{"formula": "the reaction Ir(EtCp)(CO)2* + O* → Ir(CO)2* + cyclo[C(CH2CH3)(O)CHCHCHCH]* on Ir(111)", "xc": "harmonic transition-state theory on RPBE//rev-vdW-DF2", "remark": "the saddle is only one stage's, and another may be higher; a lower path, on which other bonds change too, may exist; a much lower path may exist; DFT didn't follow the whole path", "common logarithm of the rate constant of the forward reaction in s⁻¹ per site, at 200 °C and unit coverages": -2.3, "common logarithm of the rate constant of the forward reaction in s⁻¹ per site, at 300 °C and unit coverages": 0.5, "common logarithm of the rate constant of the forward reaction in s⁻¹ per site, at 400 °C and unit coverages": 2.4, "log10 of the reverse rate constant in s⁻¹ at 300 °C, per site at unit coverages": -2.2}
{"formula": "the gas-phase reaction Si(NEtMe)4 + NH3 → Si(NH2)(NEtMe)3 + HNEtMe", "xc": "PBE0-D3(BJ)", "remark": "not checked against measurements", "reaction enthalpy change, ΔH_rxn (298 K) [kJ mol⁻¹]": 7.4, "entropy of reaction, ΔS_rxn (T = 298 K, P = 1 bar) [J/(mol K)]": 45}
{"formula": "Mg-doped InP (F-43m, 6.1×10²⁰ cm⁻³, 3.12% of In sites substituted)", "case": "neutral dopants in a periodic supercell, lattice constants fixed at the undoped r2SCAN+rVV10 values, without SOC", "xc": "HSE06 on r²SCAN geometries", "remark": "not checked against measurements", "Fermi level penetration into the valence band (rigid bands of the pure host, same hole density) [eV]": 0.182, "density of states at the Fermi energy for a rigid-band model of the pristine host with equal hole density [per eV per cm³]": 5.1e+21}
{"formula": "methylated amorphous SiO2 (a model of SiOCH), with 2.8 Si-CH3 and 1.4 OH per nm²", "case": "reaction O-H* + Ru(tmm)(CO)3 → O-Ru(CO)3(tmm·H)* (Ru(tmm)(CO)3 = tricarbonyl(trimethylenemethane)ruthenium) at a full inhibitor layer of butylphosphonic acid (bound by BuPO3H2 + OH* → PC4H10O3* + H2O; 0.7 per nm²), 1.45 nm² cell, gas at 10 Pa", "xc": "transition-state theory on r²SCAN+rVV10", "remark": "not checked against measurements; one patch of a glass that a learned potential made; the product can fall back, so it assumes a further step that takes 1 s; the slab may have a lower form; with estimated vibrations", "log10 of the site-normalized net reaction rate in s⁻¹ at 150 °C, with competing channels neglected": -13.4, "log10 of the site-normalized net reaction rate in s⁻¹ at 250 °C, with competing channels neglected": -13.5, "log10 of the site-normalized net reaction rate in s⁻¹ at 350 °C, with competing channels neglected": -13.5}
{"formula": "aqueous half-reaction [CeF4(H2O)4] + e⁻ ⇌ [CeF4(H2O)2]⁻ + 2 H2O", "xc": "PBE0-D3(BJ)/SMD//B3LYP-D4 with no outer waters and a literature proton hydration energy", "remark": "the same calculation in ωB97M-V/SMD missed its lab check; the method's mean absolute error on like measurements is 0.38 V", "E°_red (vs. SHE) [V]": 0.69}
{"formula": "substitutional defect Sn_S in an unsupported 1T-SnS2 sheet one monolayer thick", "xc": "r²SCAN+rVV10 with spin–orbit coupling", "remark": "the same atoms are lower as another defect; such values missed their lab check", "ε(2+/1+) − Ev [eV]": 0.37, "Ec − ε(2+/1+) [eV]": 1.58, "(+2/+1) charge transition level relative to the vacuum level [eV]": -6.74, "ε(1+/0) − Ev [eV]": 1.04, "Ec − ε(1+/0) [eV]": 0.92, "(+1/0) charge transition level relative to the vacuum level [eV]": -6.08}
{"formula": "surface reaction WBr5(ads) + Zn(ads) → WBr4(ads) + ZnBr(ads) on W(110)", "xc": "optB88-vdW//rev-vdW-DF2", "remark": "this method puts whole depositions too far uphill", "reaction energy with each species adsorbed separately [eV]": -0.64}
{"formula": "gaseous CrI2", "case": "name: chromium diiodide", "xc": "ωB97M-V//ωB97X-D3(BJ)", "remark": "spin-contaminated", "I 5p component of the MO emptied upon vertical ionization [%]": 70, "Cr 3d component of the MO emptied upon vertical ionization [%]": 28, "r.m.s. radius of the orbital that loses an electron on vertical ionisation [Å]": 2.3}
{"formula": "2,2,6,6-tetramethyl-3,5-heptanedione (enol) adsorbed on β-Si3N4(0001) with 6.0 F and 6.0 NH per nm²", "case": "0.67 intact molecules per nm²", "xc": "r²SCAN+rVV10", "E_def(surface) [eV]": 0.02, "E(adsorbate in adsorbed geometry) − E(relaxed free adsorbate) [eV]": 0.02, "adsorbate-surface interaction energy relative to the deformed fragments [eV]": -0.81, "non-local dispersion part of the adsorption energy [eV]": -0.52}
{"formula": "amorphous-phase GeO2", "case": "reaction Ge-O + H2 → Ge-H + H-O of one molecule with one Ge-O bond, in the reactant complex for cleavage of one typical Ge–O bond (length 1.74 Å, Ge–O–Ge angle 126°, Ge center bound to 4 O, departing O to 2 Ge)", "xc": "r²SCAN+rVV10", "remark": "a learned potential made the glass", "q_Bader(attacked Ge) [e]": 2.50, "Bader charge of the leaving oxygen [e]": -1.25, "QTAIM charge of the molecule's attacking H atom [e]": -0.01, "Bader charge on the transferred H atom [e]": 0.01}
{"formula": "gaseous ZnEt(nPr)", "case": "name: ethyl(propyl)zinc", "xc": "ωB97M-V//ωB97X-D3(BJ)", "C 2p component of the MO emptied upon vertical ionization [%]": 80, "H 1s component of the MO emptied upon vertical ionization [%]": 11, "C 2s component of the MO emptied upon vertical ionization [%]": 5, "fraction of the vertically ionized orbital outside the occupied free-atom shells [%]": 4, "r.m.s. radius of the orbital that loses an electron on vertical ionisation [Å]": 2.3}
{"formula": "the (22-45)[1-100] symmetric tilt grain boundary in hcp Ru", "xc": "DFT (r2SCAN)", "remark": "not checked against measurements", "separation work [J/m²]": 4.97}
{"formula": "NaCl-type BiLu", "case": "at the r2SCAN equilibrium geometry", "xc": "DFT (PBEsol)", "remark": "without dispersion, so weakly bound layers or chains may lie too far apart", "average carrier speed at the Fermi level [×10⁵ m/s]": 7.39}
{"formula": "amorphous indium gallium zinc oxide with an atomic ratio of In:Ga:Zn = 5:1:6", "case": "O atom (of a hydroxyl; neighbours Zn at 1.96 Å (which has 4 O), Zn at 2.03 Å (5 O), In at 2.25 Å (5 O); H at 1.040 Å; 1.04 Å from the defect) at an O vacancy holding two H (charge +2; as one H on metal and a hydroxyl; the missing O was bonded to 1 In and 3 Zn; nearest metals Zn at 1.8 Å, In at 2.0 Å, Zn at 2.4 Å, Zn at 2.4 Å and In at 3.6 Å)", "xc": "HSE06 ΔSCF on r²SCAN geometries", "remark": "a learned potential made the glass; includes a lasting rearrangement of the glass; without the cell's charged background, about 0.2 eV higher per unit of positive charge", "O 1s core-level binding energy shift relative to the O average in the defect-free film [eV]": 0.88}
{"formula": "a free-standing (011) film of 8 cation layers cut from polar orthorhombic (Pca21) Hf0.5Zr0.5O2", "case": "polar axis c, Hf and Zr in alternate planes, with 3 HF taken up on each face per 37 Å² cell", "xc": "r²SCAN on r²SCAN+rVV10 geometries", "remark": "not checked against measurements; includes the effect of the field from its faces' net charge", "surface excess energy per unit area relative to the parent crystal and gaseous HF at 0 K, averaged over both sides [J/m²]": -0.793, "energy with respect to the bulk monoclinic (P21/c) phase and isolated HF at 0 K [meV per cation]": -177.3}
{"formula": "ferroelectric LiO3Ta", "sg": "R3c, No. 161", "case": "Ru(Ta)", "xc": "G0W0 from r²SCAN + r²SCAN relaxation energies", "remark": "less sure for a partly filled d or f shell; the host's gap is unsure; not converged with the cell's size; not checked against measurements", "ε(2-/3-) − Ev [eV]": 4.58}
{"formula": "B4C", "sg": "Cm, No. 8", "case": "F(C), substitutional 2a site bonded to 4 B, mean bond length at the site 1.56 Å, atoms exchanged with the pure elemental phases", "xc": "rev-vdW-DF2 with HSE06 band edges", "remark": "not checked against measurements", "energy of defect formation with the Fermi level at the gap centre [eV]": 1.04, "stable charge state q at midgap EF [e]": -1}
{"formula": "an extra Ru atom in amorphous In2O3", "case": "mean over cells' lowest sites", "xc": "DFT (r2SCAN)", "remark": "not checked against measurements; a learned potential made the glass; charge or spin leaves the guest in some cells; inside a band", "ε(0/1-) − Ev [eV]": 2.67}
{"formula": "AlNi", "sg": "Pm-3m, No. 221", "case": "Ti_Al–C_Ni pair with C off-center, CsCl prototype, 108-site cell, d_pair = 4.54 Å, d_sites = 4.75 Å, no host atom neighboring both defects, C adjacent to 1 Ni + 4 Al", "xc": "DFT (r2SCAN)", "change in total relaxation volume on association of the two defects [Å³]": 0.1, "max. displacement of a matrix atom [Å]": 0.22, "QTAIM atomic charge q(Ti) [e]": 1.38, "shortest Ti-Ni interatomic distance [Å]": 2.46, "offset Δr(Ti) from the lattice site [Å]": 0.01, "QTAIM atomic charge q(C) [e]": -2.42}
{"formula": "diamond cubic Si", "sg": "Fd-3m", "case": "Y on Si's site, charge 0, spin 1/2, about C1 symmetry, nucleus: Si with 4 Si at 2.32 to 2.37 Å, 2.32 Å from the atom with the most spin", "xc": "DD-PBE0 on HSE06 geometries", "remark": "sensitive to the k-mesh; the isotropic part lacks core polarization", "A_iso(²⁹Si) [MHz]": -36.6, "²⁹Si anisotropic hyperfine parameter b (with A∥ = a + 2b) [MHz]": -2.45}
{"formula": "nitrogen incorporated in place of oxygen in an amorphous oxide of In, Ga and Zn in the atomic ratio 3:1:1", "case": "in place of an O atom that was bonded to four In atoms at 2.12, 2.24, 2.34 and 2.37 Å", "xc": "HSE06 (relaxed in HSE06)", "remark": "a learned potential made the glass; not checked against measurements, and a related check on crystals missed; one site in one model", "energy change on filling the oxygen vacancy from ½N2 (charge 0 before and -1 after, Fermi level at the conduction band edge, negative if favourable) [eV]": 0.88, "energy change on filling the oxygen vacancy from ½N2 (charge +2 before and -1 after, Fermi level at the conduction band edge, negative if favourable) [eV]": 1.86}
{"formula": "pre-reactive complex of MoO2Br2 and NH3 in their gas-phase addition to form MoO(NH2)(OH)Br2", "case": "in the singlet electronic state", "xc": "ωB97X-D3(BJ)", "ΔS(298 K, 1 bar) relative to separated reactants [J/(mol K)]": -144.2, "sum of Hirshfeld atomic charges Σq over the fragment from reactant 1 [e]": -0.27}
{"formula": "aqueous [Ru(NH3)(OH)4(H2O)]", "case": "octahedral, triplet", "xc": "B3LYP-D4/C-PCM with no outer waters", "oxygen–hydrogen bond length for the most positive hydrogen [Å]": 0.973, "E_ZPE [kJ mol⁻¹]": 309.1, "Ru coordination number": 6}
{"formula": "alpha-Al2O3", "case": "Re(Al), q = +1, 3 unpaired e⁻, directional avg., excl. free-carrier scattering", "xc": "HSE06 (partly with r²SCAN force constants) + T-matrix and Boltzmann transport", "remark": "the same calculation in r2SCAN missed its lab check on dopants that give free carriers; the defect's scattering is probably a little low; leaves out scattering by the defect's spin or reorientation; may not be converged in the phonon mesh", "lattice thermal conductivity at room temperature for a defect concentration of 1 × 10¹⁷ cm⁻³ [W/(m K)]": 37.3, "lattice thermal conductivity at room temperature for a defect concentration of 1 × 10¹⁸ cm⁻³ [W/(m K)]": 37.0, "300 K lattice thermal conductivity at a defect density of 1E19 cm-3 [W/(m K)]": 34.5, "lattice thermal conductivity (LTC) with 1 × 10^20 defects/cm^3 at room temperature [W/(m K)]": 24.7, "κph (T = 300 K, n_def = 1 × 10²¹ cm⁻³) [W/(m K)]": 10.6}
{"formula": "gaseous NCO", "case": "name: the neutral radical of the isocyanato ligand", "xc": "B2GP-PLYP-D3(BJ)//ωB97X-D3(BJ)", "remark": "not checked against measurements", "ionization energy without geometry relaxation [eV]": 12.10, "vertical electron affinity EA_v [eV]": 3.47, "vertical detachment energy of the anion [eV]": 3.77}
{"formula": "an O vacancy in amorphous In-Ga oxide (In:Ga = 3:1)", "case": "180-atom sample no. 4", "xc": "DFT (r2SCAN)", "remark": "a learned potential made the glass; not checked against measurements", "mean ΔE over all O sites (local relaxation only, reference: most stable form found), charge +2 [eV]": 1.58, "σE over all O sites (q = +2, each only locally relaxed) [eV]": 0.65}
{"formula": "zero-bias MIM junction of FE HfO2(001) (Pca2_1) with Rh(111) on both sides", "case": "sharp-interface monodomain model, 8 cation planes, fcc Rh strained to the film's in-plane cell, cubic fluorite reference for P", "xc": "r²SCAN+rVV10", "remark": "not checked against measurements", "minimum principal strain of the electrode matched to the film (tensile positive) [%]": -5.8, "principal strain ε_max of the electrode constrained to the film lattice (negative if compressive) [%]": 2.8}
{"formula": "graphite(0001) surface", "case": "one impact of a neutral 5 eV Ar atom, incidence angle 45° from the surface normal, impact parameters 1.90 and 1.47 Å to two top-layer C atoms, slab at 0 K, at peak force on the projectile", "xc": "DFT (r2SCAN)", "remark": "not checked against measurements; one trajectory, not a mean", "potential energy change ΔE_pot from the resting slab and far-off projectile [eV]": 1.77}
{"formula": "gas-phase dissociative ionization e⁻ + NiMe2 → NiMe⁺ + CH3 + 2 e⁻", "xc": "ωB97M-V//ωB97X-D3(BJ)", "remark": "not checked against measurements; a ground state's spin is unsure", "thermochemical reaction threshold ΔE(0 K) [eV]": 9.90}
{"formula": "aqueous cleavage of the Si-O bond of Si(OH)2-O in the ring Si(OH)2O(Si(OH)2O)2 (a cluster model of strained SiO2) by HF", "case": "with 3 extra explicit water molecules and 1 M etchant, via an associative route", "xc": "ωB97M-V/SMD//B3LYP-D4", "remark": "this method missed its lab check; the change with temperature is unreliable", "Gibbs free energy barrier at 80 °C (largest rise from the reactants or any preceding minimum) [kJ mol⁻¹]": 58.5, "log10 of the reaction rate per bond in 1/s from the Eyring equation at 80 °C with 1 M etchant": 4.2}
{"formula": "SiO2 on Si0.75Ge0.25(001) strained to Si", "case": "Ge atom (bonded to 3 Si at 2.43 to 2.65 Å and 1 Ge at 2.46 Å; 2.0 Å from the defect's centre; 5.8 Å into the Si0.75Ge0.25 from the interface) at a Si vacancy (charge -1; spin moment 1 μB; 4.8 Å into the Si0.75Ge0.25 from the interface) in a stack", "xc": "PBEsol ΔSCF on HSE06 geometries", "remark": "atoms' shifts narrowly missed their lab check; one small model of the interface; the alloy is an ordered stand-in", "final-state (screening) contribution to the Ge 2p binding energy shift relative to the same atom in the defect-free structure [eV]": -0.17}
{"formula": "single Cu atom on freestanding pristine monolayer 1H-WSe2", "xc": "r²SCAN+rVV10", "remark": "not checked against measurements", "energy barrier for passing through the monolayer from the landing site [eV]": 2.17}